Simulation summary

monoclinic AlGa₄InN₆ (space group Cm, no. 8), neutral vacancy on the Ga sublattice (V_Ga) (site 4 of 4), 36-site supercell by DFT (LDA) (remark: doubtful: the moment doesn't fit the electron count, so bands are partly filled on this k-mesh) => net spin moment of the cell 1.222 μB, largest spin moment on one atom 0.372 μB
half-Heusler BiLuPt (space group F-43m, no. 216), neutral vacancy on the Lu sublattice (V_Lu), 24-site supercell by DFT (LDA) => density of states within about 0.4 eV of the Fermi level 0.337 states/eV per atom
NiGe, (001) film, about 9 Å thick, with Al for the outermost Ge by optB86b-vdW => calculated band gap 0.00 eV
monoclinic Ge₂Sb₄Se₃Te₅ (space group Cm, no. 8) by r²SCAN+rVV10 => hole mass (harmonic mean over directions) 1.967 m_e
hexagonal indium monotelluride (space group P6₃/mmc, no. 194), 2D form, 1 ML by PBE+D3(BJ) => electron affinity 3.86 eV
monoclinic Ge₄Sn (space group Cm, no. 8), substitutional As on the Sn site (As_Sn) (site 2 of 2), 1-in-6 replacement by DFT-PBE (remark: doubtful: it includes the strain energy of another functional's geometry) => substitution energy 0.18 eV
trigonal AsGa₃P₂ (space group P3m1, no. 156), (11-20) slab, 5.8 Å thick by DFT-PBE => ionization energy 5.26 eV
trigonal GeO₈Si₃ (space group P3, no. 143) by r²SCANh (remark: doubtful: it includes the strain energy of another functional's geometry) => energy of mixing from SiO2 and GeO2 in the P6322 structure 5.166 meV/atom
rhombohedral AlInNSb (space group R3m, no. 160) by DFT (LDA) => lattice constant a 3.836 Å, lattice constant c 19.63 Å, density 5.527 g/cm³, mean distance to the nearest neighbour 2.140 Å, shortest distance between two atoms 1.847 Å
tetragonal CuO₂Sn (space group P4mm, no. 99), 2D form, 1 ML by PBE+D3(BJ) => formation energy -0.74 eV per atom
rhombohedral C₃Hf₂NZr₂ (space group R-3m, no. 166) by DFT-PBE => density of states within about 0.4 eV of the Fermi level 0.164 states/eV per atom
tetragonal AgAuSn (space group I4mm, no. 107), (100) slab, 3.7 Å thick by DFT-PBEsol => work function 4.23 eV
rhombohedral Ag₂BaGa (space group R-3m, no. 166), (11-20) slab, 9.1 Å thick by DFT-PBEsol => mean distance to the nearest neighbour 2.834 Å, distance between the film's outermost nuclei 6.980 Å, shortest distance between two atoms 2.641 Å
rutile germania, (100) slab, 6.6 Å thick by DFT-r2SCAN => ionization energy 8.89 eV
tetragonal Mg₄P₂Se (space group P4/mmm, no. 123), substitutional Ag on the Mg site (Ag_Mg) (next to 2 P and 2 Se), 1-in-16 replacement by PET-MAD-S 1.6 (machine-learned potential) => substitution energy 1.36 eV
orthorhombic AuCuSn₂ (space group Imm2, no. 44), (010) slab, 10.5 Å thick by DFT-PBE => density of states within about 0.2 eV of the Fermi level 0.558 states/eV per atom
MgMn2O4 (space group Fddd), Co substituting for Mn, 1 in 8 by DFT-PBEsol => net spin moment of the cell 2 μB, largest spin moment on one atom 3.477 μB
monoclinic GeN₄Si₂ (space group P2₁/m, no. 11) by HSE06@PBE => calculated smallest direct gap 5.377 eV
tetragonal Cs₂I₆Pd (space group I4/mmm, no. 139), (100) slab, 13.8 Å thick by PET-MAD-S 1.6 (machine-learned potential) => surface energy 0.12 J/m²
rhombohedral IGZO (space group R3m, no. 160) by DFT-PBEsol => volume 11.6 Å³ per atom
monoclinic BaCd₄P₄Sr (space group C2/m, no. 12) by PBEsol+D3 => hole mass (harmonic mean over directions) 0.170 m_e, energy of mixing from BaCd2P2 and SrCd2P2 in the P-3m1 structure 5.664 meV/atom
tetragonal AlAs₂Ga₂P (space group I-4m2, no. 119) by DFT-PBEsol => lattice constant a 3.956 Å, lattice constant c 16.77 Å
orthorhombic Li₂Mg (space group Cmcm, no. 63), neutral Li antisite on the Mg site (Li_Mg), 36-site supercell by DFT-PBE => density of states within about 0.4 eV of the Fermi level 0.487 states/eV per atom
hexagonal Al₆GeSi (space group P-6m2, no. 187) by DFT (LDA) => volume 15.9 Å³ per atom
γ-HMnO₂, substitutional F on the O site (F_O) (3-fold site), 1-in-16 replacement by DFT-r2SCAN (remark: doubtful) => net spin moment of the cell 0.085 μB, largest spin moment on one atom 3.654 μB
trigonal CuNiSb₂ (space group P-3m1, no. 164) by DFT-r2SCAN => density of states within about 0.2 eV of the Fermi level 0.357 states/eV per atom, mean Fermi velocity 7.717 10⁵ m/s
Hf2Au, (110) film, about 9 Å thick, with Cd for the outermost Au by DFT-r2SCAN => work function 4.28 eV
Mg2SnSiN4 (space group Ama2), neutral Si-on-Sn antisite, 32-atom cell by revPBE+D3(BJ) => calculated widest gap near the Fermi level 0.841 eV, calculated gap between filled and empty levels 0.841 eV
rhombohedral GeSe₆Sn₂ (space group R-3, no. 148), 2D form, 1 ML by MS2 (remark: doubtful: it includes the strain energy of another functional's geometry) => formation energy -0.31 eV per atom
monoclinic MgO₅Zn₄ (space group C2/m, no. 12) by DFT-PBEsol => formation energy -1.64 eV per atom
In2Ga3Sb5 (space group C2), Si substituting for Ga (site 2 of 2), 1 in 9 by DFT-r2SCAN => lattice constant a 14.08 Å, lattice constant b 6.332 Å, lattice constant c 9.937 Å, mean distance from the doped site to its 4 nearest neighbours 2.635 Å, change in volume per atom 0.947 %
monoclinic Ge₂NiRu (space group P2₁, no. 4), (100) slab, 14.3 Å thick by PBE+rVV10L (remark: doubtful: it includes the strain energy of another functional's geometry) => surface energy 1.73 J/m²